Computed values

SCAN run on RbAlPH (P63mc), -1.5% biaxial strain in the (0001) plane finished: atomic volume = 21.1 Å3/atom
LDA run on Sc4AsSe3 (Cmmm), +1% biaxial strain in the (001) plane finished: calculated band gap E_g = 0.00 eV
optB88-vdW run on rhombohedral In3Al2P2As3 (R3m, No. 160) finished: hole conductivity effective mass (directional harmonic mean) = 0.081 m0
MACE-MPA-0 (machine-learned potential) run on AgRhTe2 (R-3m) finished: G_H = 15.85 GPa, isotropic Young's modulus in the Voigt–Reuss–Hill (VRH) scheme = 43.84 GPa, c11 = 78.76 GPa, c12 = 39.38 GPa, c13 = 49.10 GPa, c33 = 167.3 GPa
r2SCAN run on ScAlN2 (P3m1), at 5 GPa finished: atomic volume = 12.1 Å3/atom
r2SCAN run on orthorhombic In6PSb5 (C222, No. 21), pressurized to 2 GPa finished: atomic volume = 32.2 Å3/atom
r2SCAN run on orthorhombic RuCu2 (Immm, No. 71), fixed AgCu2 cell (remark: doubtful: it relaxed to a cell whose proportions differ from the given one's by over 8%) finished: calculated band gap E_g = 0.00 eV
DD-r2SCANH run on tetragonal KAgSe (P4/nmm, No. 129), sheared by +1.8% between the [001] and [110] axes finished: calculated minimum direct energy gap = 1.900 eV
HISS+SOC run on NbAs (I41md), -1.2% biaxial strain in the (100) plane finished: elastic strain energy = 5.174 meV atom⁻¹, average in-plane stress (σ_xx + σ_yy)/2 (tensile > 0) = -3.974 GPa
PBEsol run on orthorhombic InAl2GaP4 (Pmm2, No. 25) finished: ⟨ε_∞⟩ = 9.530, long-wavelength index of refraction (isotropic average) = 3.087
r2SCAN run on wurtzite cadmium monoxide (P63mc, No. 186), +2% uniaxial deformation along [1-100], cell otherwise fixed finished: mean NN distance = 2.215 angstrom, shortest Cd nearest-neighbour distance = 2.215 angstrom, longest Cd–X distance (X = first-shell neighbor) = 2.245 angstrom
HSE06+D3(BJ) run on Zr3S5Se (R3) finished: calculated band gap E_g = 1.23 eV
PBEsol run on trigonal Al2NP (P3m1, No. 156) finished: atomic volume = 15.0 Å3/atom
HSE06 run on A-type lanthanum sesquioxide, sheared by +3.6% between the [1-100] and [0001] axes finished: calculated minimum direct energy gap = 5.411 eV [measured: La2O3 (C-form, Ia-3): optical gap 5.6 eV (film, onset of strong absorption, UV absorption edge)]
GW (G0W0@PBE) run on tetragonal BeZn2CdTe4 (P-42m, No. 111) finished: calculated minimum direct energy gap = 2.275 eV
optB86b-vdW run on cubic WMo2 (Fd-3m, No. 227) finished: E_f = 0.40 eV per atom